V_Zr⁰ (13-fold site) in Zr₃Te₂ in I4/mmm, tetragonal (supercell size: 25 atoms, chemical potential limit: Zr-rich) was studied in HSE06+D3(BJ) (remark: doubtful: it includes the strain energy of another functional's geometry), where its E_f equals 3.3 eV.

A neutral As vacancy (site 1 of 2) in Ga5N2As3 in C2 (30-atom cell, from the pure elements) was studied in LDA (remark: doubtful: it includes the strain energy of another functional's geometry), where its E_f equals 3.3 eV.

Te_Se⁰ (site 2 of 2) in Zn₆Se₅Te in P31m, trigonal (vs. pure elements, 36 atoms/cell) was studied in r2SCAN, where its E_f equals 0.8 eV.

Within optB88-vdW, V_Ba⁰ in BaPtAl₂ in Cmcm, orthorhombic (vs. pure elements, 32 atoms/cell) (remark: doubtful: it includes the strain energy of another functional's geometry) is found to have an E_f of 2.5 eV.

Within PBEsol, a neutral Hf-on-Ti antisite (next to 4 C and 2 N) in TiHfCN in Pmm2 (32-atom cell, from the pure elements) is found to have an E_f of -0.2 eV.

Ru_Nb⁰ in Y₃NbRu₄ in P4/mmm, tetragonal (vs. pure elements, 32 atoms/cell) was studied in r2SCAN, where its E_f equals 2.7 eV.

V_O⁰ in SrHfO₃ in R3̄c, rhombohedral (vs. pure elements, 30 atoms/cell) was studied in PBEsol, where its E_f equals 6.6 eV.

Within r2SCAN, V_Al⁰ (next to 4 Sb) in ordered Ga₀.₄Al₀.₆As₀.₆Sb₀.₄ in Imm2, orthorhombic (vs. pure elements, 30 atoms/cell) is found to have an E_f of 2.4 eV.

V_Cu⁰ in BaCuZnAl in R3m, rhombohedral (vs. pure elements, 32 atoms/cell) was studied in r2SCAN+D3(BJ), where its E_f equals 0.8 eV.

Within OFR2, v_O⁰ (site 2 of 2) in Ti₂VO₆ in P4₂/mnm, tetragonal (vs. pure elements, 36 atoms/cell) (remark: doubtful: it includes the strain energy of another functional's geometry) is found to have an E_f of 3.7 eV.

V_Fr⁰ (6-fold site) in Fr₄IrO₄ in C2/m, monoclinic (vs. pure elements, 36 atoms/cell) was studied in r2SCAN (remark: not the ground state), where its E_f equals 1.9 eV.

Within PET-OMat-S (machine-learned potential), V_K⁰ (site 2 of 2) in K₃In₂Br₅ in I4/mmm, tetragonal (vs. pure elements, 30 atoms/cell) is found to have an E_f of 2.8 eV.